Simulation summary

At the B2GP-PLYP-D3(BJ)//ωB97X-D3(BJ) level, the gas-phase dissociative electron attachment e⁻ + Cu(acac)(NH3) → Cu(NH3)⁻ (as loosely held pieces) + acac (acac: acetylacetonato) (remark: not checked against measurements) shows a thermochemical threshold energy at 0 K of 3.47 eV.
According to PBE0-D3(BJ)//ωB97X-D3(BJ), the dissociative attachment process e + MoF5(NiPr2) → F⁻ + MoF4(NiPr2) in the gas phase (remark: not checked against measurements) has a thermochemical threshold energy at 0 K of 0.00 eV.
According to CCSD(T)//ωB97X-D3(BJ), the gas-phase dissociative ionization e⁻ + Ta(NtBu)F → TaF + NtBu⁺ (rearranged) + 2 e⁻ (remark: not checked against measurements; spin-contaminated) has a thermochemical threshold energy at 0 K of 12.15 eV.
According to PBE0-D3(BJ)//ωB97X-D3(BJ), the gas-phase ion-pair formation e⁻ + MgH(NEt2) → MgH⁻ + NEt2⁺ (rearranged) + e⁻ (remark: not checked against measurements) has a thermochemical threshold energy at 0 K of 7.23 eV.
According to r2SCAN-D4//ωB97X-D3(BJ), the gas-phase dissociative ionization e⁻ + Ge(OH)(iPr-amd) → Ge(iPr-amd)⁺ + OH + 2 e⁻ (iPr-amd: N,N'-diisopropylacetamidinato) (remark: not checked against measurements) has a thermochemical threshold energy at 0 K of 9.70 eV.
According to CCSD(T)//ωB97X-D3(BJ), the gas-phase dissociative ionization e⁻ + CuCp(CO) → CuCp⁺ + CO + 2 e⁻ (remark: not checked against measurements) has a thermochemical threshold energy at 0 K of 9.72 eV.
At the B2GP-PLYP-D3(BJ)//ωB97X-D3(BJ) level, the gas-phase ion-pair formation e⁻ + Co(acac)(C4H6) → Co(C4H6)⁺ + acac⁻ + e⁻ (acac: acetylacetonato, ligand: butadiene) (remark: not checked against measurements) shows a thermochemical threshold energy at 0 K of 7.40 eV.
According to CCSD(T)//ωB97X-D3(BJ), the gas-phase dissociative ionization e⁻ + TePhCl → TeCl⁺ + Ph + 2 e⁻ (remark: not checked against measurements) has a thermochemical threshold energy at 0 K of 11.58 eV.
According to CCSD(T)//ωB97X-D3(BJ), the gas-phase dissociative ionization e⁻ + Nb(NtBu)F → NbF⁺ + NtBu + 2 e⁻ (remark: not checked against measurements; a large triples correction) has a thermochemical threshold energy at 0 K of 13.04 eV.
According to B2GP-PLYP-D3(BJ)//ωB97X-D3(BJ), the gas-phase dissociative ionization e⁻ + Hf(NMe2)3(SMe) → Hf(NMe2)2(SMe) + NMe2⁺ (rearranged) + 2 e⁻ (remark: not checked against measurements) has a thermochemical threshold energy at 0 K of 10.03 eV.
According to ωB97M-V//ωB97X-D3(BJ), the gas-phase dissociative electron attachment e⁻ + Hf(NMe2)3(NSi2H6) → Hf(NMe2)2(NSi2H6) + NMe2⁻ (remark: not checked against measurements) has a thermochemical threshold energy at 0 K of 3.72 eV.
According to r2SCAN-D4//ωB97X-D3(BJ), the gas-phase dissociative electron attachment e⁻ + Sc(OH)(OEt)2 → Sc(OEt)2 + OH⁻ (remark: not checked against measurements) has a thermochemical threshold energy at 0 K of 3.65 eV.
According to B2GP-PLYP-D3(BJ)//ωB97X-D3(BJ), the gas-phase dissociative electron attachment e⁻ + Pt(CO)3(PMe3) → Pt(CO)3⁻ + PMe3 (remark: not checked against measurements) has a thermochemical threshold energy at 0 K of 0.12 eV.
At the CCSD(T)//ωB97X-D3(BJ) level, the dissociative attachment process e + MoO2Cl2(OH2) → Cl⁻ + MoO2Cl(OH2) in the gas phase (remark: not checked against measurements; some of this molecule's thresholds have a large triples correction) shows a thermochemical threshold energy at 0 K of 0.09 eV.
According to r2SCAN-D4//ωB97X-D3(BJ), the gas-phase dissociative ionization e⁻ + Pt(OH)(Me-amd) → Pt(Me-amd) + OH⁺ + 2 e⁻ (Me-amd: N,N'-dimethylacetamidinato) (remark: not checked against measurements) has a thermochemical threshold energy at 0 K of 17.35 eV.
At the CCSD(T)//ωB97X-D3(BJ) level, the formation of the CO⁺/Rh(SiH3)(CO)2⁻ ion pair in electron collisions with free Rh(SiH3)(CO)3 molecules (remark: not checked against measurements) shows a thermochemical threshold energy at 0 K of 13.71 eV.